{"compound": "F2 O12 Sr3 Ta4", "space_group": "R-3m, #166", "system": "W at the Ta position", "method": "the study of a defect in HSE06 (with r2SCAN's lattice and size correction)", "defect acceptor ionization energy EA − EV calculated with HSE06 [eV]": 3.96, "HSE06 trap depth of the deepest defect level, relative to the nearest band edge [eV]": 1.43, "dopant donor ionisation energy from the conduction-band edge calculated with HSE06 [eV]": 1.43}
{"compound": "C49 HfSi2", "system": "(131) slab", "method": "r2SCAN", "electron work function [eV]": 4.40, "experiment": "HfSi2 (Cmcm): work function = 4.51 eV (298 K)"}
{"compound": "Mn1 Nb1", "space_group": "Pm-3m, #221", "method": "r2SCAN", "crystal density [g/cm³]": 8.64, "signed distance to the hull of all other phases (positive above) [meV/atom]": 51, "E_coh [eV/atom]": 4.79, "Fermi-level density of states [per eV per atom]": 0.30}
{"compound": "Fe1 Li2 O2", "space_group": "Immm, #71", "method": "r2SCAN+U", "maximum local magnetic moment [μB]": 3.45, "saturation magnetization [T]": 0.00, "magnetic energy difference ΔE = E_other − EFM (lowest-energy other order) [meV per magnetic atom]": -17}
{"compound": "Li12Ge2S5", "space_group": "R-3m", "method": "r2SCANh", "calculated VBM–CBM gap [eV]": 1.59}
{"compound": "MnCo10Al9", "space_group": "P1", "method": "r2SCAN", "maximum local magnetic moment [μB]": 3.08, "saturation magnetization [T]": 0.00, "absolute value of the spin polarization at EF [%]": 0.00, "magnetic energy difference ΔE = E_other − EFM (lowest-energy other order) [meV per magnetic atom]": -5}
{"compound": "Al3 Mo1 O6", "space_group": "R32, #155", "method": "harmonic phonons (r2SCAN+U, with PBEsol+U's Born charges)", "lowest optical phonon frequency at Γ from r2SCAN+U (negative if imaginary) [cm⁻¹]": 87, "highest Γ-point phonon frequency without LO-TO splitting (r2SCAN+U) [cm⁻¹]": 844, "wavenumber of the softest cell-doubling mode from r²SCAN+U (negative when imaginary) [cm⁻¹]": 47, "frequency of the most unstable phonon mode from r²SCAN+U (negative, or 0 if all modes are stable) [cm⁻¹]": 0, "maximum phonon frequency (r2SCAN+U) [cm⁻¹]": 848, "average phonon frequency (r2SCAN+U) [cm⁻¹]": 464}
{"compound": "As1 Ga3 Mo3 Si2", "space_group": "C2, #5", "system": "(20-1) slab", "method": "r2SCAN+rVV10", "electron work function [eV]": 4.52}
{"compound": "B4 Mo1 Os1", "space_group": "Pmm2, #25", "system": "(110) slab", "method": "r2SCAN", "*H2O adsorption energy ΔE from r2SCAN [eV]": -0.75}
{"compound": "Zr5Ge4", "space_group": "P41212", "system": "(210) surface", "method": "r2SCAN", "electron work function [eV]": 3.80}
{"compound": "Sr9Sn3O2", "space_group": "P-3m1", "method": "r2SCAN", "net magnetization [μ_B/atom]": 0.00}
{"compound": "W7S30", "space_group": "P1", "method": "HSE06+D3", "calculated VBM–CBM gap [eV]": 2.38}
{"compound": "O5 Si1 W1", "space_group": "C2/c, #15", "method": "r2SCAN+rVV10", "calculated VBM–CBM gap [eV]": 2.91}
{"compound": "ZnAl2ZrN4", "space_group": "Pc", "method": "HSE06", "calculated VBM–CBM gap [eV]": 4.13}
{"compound": "TlInSe2", "space_group": "R-3m", "method": "HSE06", "calculated VBM–CBM gap [eV]": 0.51, "experiment": "TlInSe2 (I4/mcm): band gap = 1.1 eV"}
{"compound": "C1 Ge2 Ir1 Ta3", "space_group": "Fd-3m, #227", "method": "r2SCAN", "net magnetization [μ_B/atom]": 0.00}
{"compound": "Sr5Ge2Te2", "space_group": "Cmce", "system": "elements: metals", "method": "r2SCAN", "E_form of the lowest-energy stoichiometric antisite pair [eV]": 1.91}
{"compound": "Al22 As24 Zn1 Zr1", "space_group": "P3m1, #156", "method": "r2SCAN", "cell volume per atom [A^3/atom]": 23.1}
{"compound": "Al16 Fe7 Ti6", "space_group": "Fm-3m, #225", "method": "r2SCAN", "crystal density [g/cm³]": 4.42, "signed distance to the hull of all other phases (positive above) [meV/atom]": 51, "E_coh [eV/atom]": 4.41, "Fermi-level density of states [per eV per atom]": 0.46}
{"compound": "Ga2 O7 Ti2", "space_group": "P2_1/c, #14", "method": "r2SCAN", "crystal density [g/cm³]": 4.18, "signed distance to the hull of all other phases (positive above) [meV/atom]": 97, "E_coh [eV/atom]": 5.84}
{"compound": "Re5Al8", "space_group": "I4/m", "method": "r2SCAN", "shear elastic modulus [GPa]": 86.6, "elastic modulus (E) [GPa]": 226}
{"compound": "Al1 Ga3 O6", "space_group": "P2_1/m, #11", "system": "carriers: electrons", "method": "HSE06", "minimum vertical separation between the two lowest conduction bands near the CBM (HSE06) [eV]": 1.64, "smallest vertical energy difference, up to 5 eV, between the electron band and the next band near the conduction band edge in HSE06 [eV]": 1.64}
{"compound": "Al15 C32 Hf1 Lu20 Pa3 Zr1", "space_group": "Cm, #8", "method": "r2SCAN", "signed distance to the hull of all other phases (positive above) [meV/atom]": 34, "E_coh [eV/atom]": 6.32, "Fermi-level density of states [per eV per atom]": 0.05}
{"compound": "Nb3 O9 Pr1", "space_group": "Pna2_1, #33", "method": "r2SCAN", "crystal density [g/cm³]": 5.95, "signed distance to the hull of all other phases (positive above) [meV/atom]": 7}